At the r2SCAN+rVV10 level, the reaction O-SiMe2(NMe2)* + NH2 → O-SiMe(NMe2)(CH2)* + NH3 (hydrogen abstraction by a radical; following O-H* + SiMe2(NMe2)2 → O-SiMe2(NMe2)* + HNMe2; the grafted Si is bonded to one O of the surface) on hydroxylated α-cristobalite SiO<sub>2</sub>(101) with 4.9 single silanols per nm² (slab model with a 1.63 nm² lateral cell) (remark: not checked against measurements; depends on whether the radical takes a hydrogen bond) shows a forward reaction barrier from the adsorbed state of 0.36 eV, an apparent activation energy (TS relative to the separated reactants) of 0.15 eV and an E<sub>a</sub>,rev (from adsorbed products) of 0.57 eV.
According to HSE06-D3(BJ)//r2SCAN+rVV10, the etch step (*Si)SiH3 + *Si-H → *Si-*Si + SiH4(g), where the two that stay were already bonded before the step (SiH4 leaving, with a neighbour's H; once the site has reacted with 2 H2) on Si(100)-(2×1), with one H on each dimer atom (1.18 nm² cell) (remark: r2SCAN+rVV10 missed its lab check on barriers; a lower path may exist) has an activation energy of 2.01 eV and a reverse activation barrier relative to the adsorbed products of 0.31 eV.